Calculated properties

At the r2SCAN level, W diffusion by exchange with a vacancy in NiSi2 in Fm-3m (Ni-site substitutional–vacancy pair, vacancy also on the Ni site) (remark: not checked against measurements; activation energies built on it missed their lab check) shows a migration barrier in all three dimensions of 3.70 eV and a peak energy of the highest impurity–vacancy exchange step, measured from the most strongly bound impurity–vacancy pair of 3.70 eV.
At the HSE06 level, W incorporated on the Si sublattice (WSi) in 3C-SiC in F-43m (overall spin moment 1 μB when the defect charge is +1, 2 μB when it is 0) shows a charge-state transition level (+/0) referenced to the VBM of 1.76 eV and a donor ionization energy (+/0) of 0.46 eV. In experiments on SiC (4H, P63mc), the defect level below the conduction band is 1.45 eV (for W, deep donor (+/0), approximate optical photoionization threshold, photo-induced absorption threshold).
At the HSE06 level, a silicon vacancy near the interface between SiO2 and Si0.75Ge0.25(001) strained to the Si lattice (depth in Si0.75Ge0.25 = 2.2 Å relative to interface 1, first-shell neighbours 1×Ge, 3×Si) (remark: one site in one model) shows a net spin polarization N↑ − N↓ in charge state -2 of 0.00 μB and a shortest Si–Ge separation across the vacancy, charge state -2 of 2.56 Å.
At the r2SCAN level, an In atom (bonded to 6 O; 2.60 Å from the defect) at interstitial H (charge -1; as a hydroxyl; nearest metals Ga at 2.4 Å, Zn at 2.5 Å, In at 2.6 Å, In at 2.8 Å and In at 2.9 Å) in amorphous In-Ga-Zn-O (In:Ga:Zn = 3:1:1) (remark: such values missed their lab check, which had only other elements; a learned potential made the glass; it may ionize in a larger cell; metals trap two of the electrons, and in HSE06 such forms are almost never as stable as charge +1; includes a lasting rearrangement of the glass) shows a C_Q(¹¹⁵In) of -246 MHz and a quadrupolar asymmetry parameter η_Q of 0.84.
At the r2SCAN level, an In atom (bonded to 5 O; to 6 O without the defect; 2.43 Å from the defect) at an O vacancy holding one H (charge -1; as H on metal; the missing O was bonded to 4 In; nearest metals In at 2.0 Å, In at 2.2 Å, In at 2.4 Å, In at 2.6 Å and Ga at 3.4 Å) in amorphous InGaO_x (In/Ga = 2/1) (remark: not checked against measurements; a learned potential made the glass; it may ionize in a larger cell; metals trap two of the electrons, and in HSE06 such forms are almost never as stable as charge +1; includes a lasting rearrangement of the glass; without the cell's charged background, about 0.2 eV higher per unit of positive charge; with the core hole its sign may differ) shows an initial-state indium 1s core-electron binding energy minus its mean value in the film without defects of 0.00 eV and an initial-state chemical shift of the In 1s XPS binding energy from the same atom's defect-free value of 0.36 eV.
According to HSE06-D3(BJ)//r2SCAN+rVV10, the ligand transfer F* + B(CH3)3 → CH3* + BF(CH3)2, which hands CH3 to a top Hf atom (originally bonded to 6 F) on amorphous form of HfF4 (cell area 1.39 nm²) (remark: not checked against measurements; one site of one small amorphous model) has an adsorption energy before reaction (negative if bound) of -0.45 eV, a ΔE_rxn (separated reactants → separated products) of 0.70 eV, a reaction energy from the separated reactants to the adsorbed products, before desorption of 0.12 eV and an E_des of the gaseous product of 0.58 eV.
According to HSE06, Re incorporated on the Ga sublattice (ReGa) in β-Ga2O3 in C2/m (4-fold O-coordinated Ga site, mean distance 1.84 Å, total magnetic moment 0 μB for q = +4 and 1 μB for q = +3, metastable configuration for q = +3) has a generalized coordinate change ΔQ, charge states +4/+3 of 9.94 amu^½ Å and a maximum atomic displacement between charge states +4 and +3 of 0.63 Å.
According to HSE06, La incorporated on the Si sublattice (LaSi) in Si2CN4 in Aea2 (remark: this charge state isn't settled) has a shortest La–N separation, defect charge -1 of 2.32 Å, a lanthanum displacement from the lattice site in the -1 charge state of 1.03 Å, a shortest La–N separation, defect charge -3 of 2.19 Å and a lanthanum displacement from the lattice site in the -3 charge state of 1.05 Å.
According to HSE06 ΔSCF on r2SCAN+rVV10 geometries, a surface Ga atom (bonded to 3 N, and to C of the adsorbate; level with the adsorbate-free surface's top heavy atom; one of 2 alike) beside intact adsorbed MgCp2 on bare GaN(10-10) (coverage 1.01 per nm²) (remark: its lab check passed, but had no case like this; partly dissociated, with a bond stretched by over 18%) has a Ga 2p3/2 core-level shift with respect to the substrate line of 0.19 eV.
According to transition-state theory on ωB97M-V//r2SCAN+rVV10, the reaction O-Co(EtCp)* + H2O → O-Co(OH)* + EtCpH (co-reactant's ligand exchange; following O-H* + Co(EtCp)2 → O-Co(EtCp)* + EtCpH; the grafted Co is bonded to one O and one OH of the surface) on SiO2(101) surface (α-cristobalite) bearing 4.9 OH/nm² as single silanols (surface supercell of 1.63 nm²) (remark: r2SCAN+rVV10 missed its lab check on barriers; a spin crossing wasn't calculated; the products lie above the transition state) has a log10 of the rate in s⁻¹ per unoccupied site for gas-phase reactant at 1 Torr crossing the barrier at 100 °C of -3.0, a log10 of the rate in s⁻¹ per unoccupied site for gas-phase reactant at 1 Torr crossing the barrier at 200 °C of -1.9, a log10 of the rate in s⁻¹ per unoccupied site for gas-phase reactant at 1 Torr crossing the barrier at 300 °C of -1.2 and a log10 of the rate in s⁻¹ per unoccupied site for gas-phase reactant at 1 Torr crossing the barrier at 400 °C of -0.7.
According to RPBE ΔSCF on r2SCAN+rVV10 geometries, a surface Ta atom (bonded to 5 N, and to N of the adsorbate; 0.3 Å below the adsorbate-free surface's top heavy atom) beside intact adsorbed NO on distorted cubic TaN(100) without adsorbates (coverage = 0.65/nm2) (remark: its lab check passed, but had no case like this; the thin slab distorts; the surface is metastable, as it has a lower form; the slab is probably too thin, so it may be 0.4 eV off; its calibration, in a metal, may not carry over; a bond of the surface opens) has a Ta 4f7/2 binding energy (referenced to the Fermi level, calibrated to one measured line) of 23.97 eV.
According to TASK, an O vacancy with 2 N in place of 2 O beside it near the interface of amorphous La2O3 on amorphous SiO2 (1.8 Å from interface 1 on the amorphous La2O3 side) (remark: one site in one model; the glass itself may hold the carrier; the defect moves or rebonds away from this site; includes a wider rearrangement of the stack; the same calculation in HSE06 missed its lab check) has a thermodynamic transition level ε(0/-2) relative to the valence band maximum of amorphous La2O3 of 4.19 eV.
According to HSE06, Cd on Dy's site in Dy2O3 in Ia-3 (on the 8a site with 6 O neighbours at a mean 2.28 Å) (remark: this charge state isn't settled) has a shortest Cd–O separation, defect charge +1 of 2.21 Å, a cadmium displacement from the lattice site in the +1 charge state of 0.00 Å, a shortest Cd–O separation, defect charge -1 of 2.33 Å and a cadmium displacement from the lattice site in the -1 charge state of 0.01 Å.
At the HSE06 on r2SCAN geometries level, an O atom (bonded to 2 In and 2 Ga; 3.21 Å from the defect) at an O vacancy (charge 0; the missing O was bonded to 1 In and 2 Ga; nearest metals Ga at 1.5 Å, In at 1.8 Å, Ga at 2.3 Å, Ga at 3.2 Å and Ga at 3.4 Å) in amorphous InGaO_x (In/Ga = 1/5) (remark: such values missed their lab check; a learned potential made the glass) shows a nuclear quadrupole coupling constant C_Q of ¹⁷O of -2.00 MHz.
At the HSE06 on r2SCAN geometries level, an In atom (bonded to 6 O and 1 H; to 6 O without the defect; 1.92 Å from the defect) at interstitial H (charge -1; as H on metal; nearest metals Zn at 1.8 Å, In at 1.9 Å, In at 2.9 Å, In at 3.3 Å and In at 3.4 Å) in amorphous In-Ga-Zn-O (In:Ga:Zn = 10:1:1) (remark: such values missed their lab check, which had only other elements; a learned potential made the glass; the structure isn't a minimum in HSE06; usually not the lowest form at this charge) shows a C_Q(¹¹⁵In) of 187 MHz.
At the DD-PBE0 level, interstitial F in amorphous In-Ga-Zn oxide (In:Ga:Zn = 1:1:2) (at a site where it rests at charge -1 as a fluoride ion, with F bonded to Zn at 2.18 Å, Zn at 2.19 Å, In at 2.35 Å, Zn at 2.37 Å, Fermi level at the conduction band minimum, against ½F2) (remark: a learned potential made the glass; not checked against measurements; one site in one model) shows a formation energy of the defect in the -1 charge state of -3.58 eV.
According to transition-state theory on r2SCAN+rVV10, Ga_1 on Ir(100) (remark: this method missed its lab check on barriers) has a Γ_hop per path in the easiest direction at 25 °C of 0.0031 s⁻¹, a Γ_hop per path in the easiest direction at 100 °C of 3.7 s⁻¹, a Γ_hop per path in the easiest direction at 250 °C of 12000 s⁻¹ and a Γ_hop per path in the easiest direction at 400 °C of 1.1e+06 s⁻¹.
According to r2SCAN on r2SCAN+rVV10 geometries, a Si atom (in a molecule with no bond to the surface; bonded to 2 N and 2 C) of intact adsorbed SiMe2(NMe2)2 on ruthenium (0001) bearing a complete H adlayer in the fcc positions (coverage = 0.99/nm2) (remark: at best metastable, as a reacted form is lower; the hole is probably overscreened in this small cell) has a Bader charge of Si with the core hole (hole charge included) of 2.44 e and a change in adsorbate Bader electron population from the ground state to the core-hole state (overestimates electron transfer) of 0.27.
According to r2SCAN-D4/SMD//B3LYP-D4, the aqueous cleavage of the Si-N bond of Si(OSi(OH)3)(OH)2-NHSiH3 (a cluster model of nitride with silica on it) by H2F3⁻ (3 further explicit waters, etchant at 1 mol/L, associative path) (remark: this method missed its lab check; ωB97M-V's Si-N barriers are far below those from measured etch rates) has a Δ‡G at 25 °C (greatest increase from the reactants or any preceding local minimum) of 24.7 kJ/mol and a log10 of the per-bond transition state theory rate in s⁻¹ at 25 °C in 1 M etchant of 8.5.
According to r2SCAN, oxygen vacancy near the interface of germanium (001) with HfO2 (0.4 Å into the amorphous HfO2 from interface 1, the upper (001) face of Ge against HfO2, at a site bonded to 2 Ge + 1 Hf, Fermi level at the VBM of Ge, against O2 molecules) (remark: one site in one model; includes a wider rearrangement of the stack; not checked against measurements) has a formation energy, charge state -1 of 4.09 eV.
According to G0W0@ωB97X-D3(BJ)//ωB97X-D3(BJ), gaseous ZnCl(OMe) (name: chloro(methoxo)zinc) has an electron binding energy of occupied level 1, numbered downward from the highest with degenerate levels taken together of 10.4 eV.
According to r2SCAN ΔSCF on r2SCAN+rVV10 geometries, a surface Hf atom (bonded to 6 O; 0.9 Å below the adsorbate-free surface's top heavy atom) beside reacted iPrOH (split into C3H7O (on Hf) and H (on O)) on bare monoclinic-phase HfO2 (001) substrate (coverage = 0.95/nm2) (remark: its lab check passed, but had no case like this; the surface is metastable, as it has a lower form; its calibration, in a metal, may not carry over; other products may be lower; less sure for a transition metal in a compound) has a Hf 4f7/2 core-level binding energy (CLBE, from the surface's pre-adsorption vacuum level, aligned to one measured peak) of 22.20 eV.
According to r2SCAN+rVV10, the band of the antisymmetric Hf-N stretch of N bonded to two C and Hf (mixed with the rock of CH3 bonded to N; one mode per cell) at the reacting site after the step O-H* + Hf(NMe2)4 → O-Hf(NMe2)3* + HNMe2 on hydroxylated MgO(111), with 13.1 bridging OH per nm² (0.9 nm² cell) (remark: such values missed their lab check in r2SCAN+rVV10; the product may have lower forms) has a wave number (harmonic) of 498 1/cm and a harmonic wavenumber ν̃ of the deuterated analogue (D instead of H) of 432 1/cm.
At the r2SCAN+rVV10 level, Hf0.25Zr0.75O2:Al (6.25 cat%) in the monoclinic P21/c phase with compensating V_O on 1.56% of sites (cell and ions relaxed to zero stress, single Zr23Hf7Al2O63 SQS cell) shows a monoclinic angle β of 99.3 deg and a volume per cation of 34.63 Å3.